A pair made of substitutional Zn and substitutional Al in diamond cubic silicon (Fd-3m, cubic) (charge 0, spin 1/2, about Cs symmetry, nucleus: Al with 3 Si at 2.40 to 2.41 Å and 1 Zn at 2.88 Å, part of the defect, 4.02 Å from the atom with the most spin) was studied in r2SCAN on HSE06 geometries (remark: the cell is far too small for this state; the isotropic part lacks core polarization), where its isotropic ²⁷Al HFCC equals -3.68 MHz and its ²⁷Al dipolar hyperfine coupling b (A∥ = a_iso + 2b) equals 2.40 MHz. Within DD-PBE0 on HSE06 geometries, Ge at the Al position in corundum (alumina) (charge -2, spin 1/2, about C3 symmetry, nucleus: Al with 6 O at 1.87 to 2.06 Å, 2.94 Å from the atom with the most spin) (remark: this charge is never the stable one; the isotropic part lacks core polarization) is found to have an isotropic ²⁷Al HFCC of 34.6 MHz and a ²⁷Al dipolar hyperfine coupling b (A∥ = a_iso + 2b) of 5.21 MHz.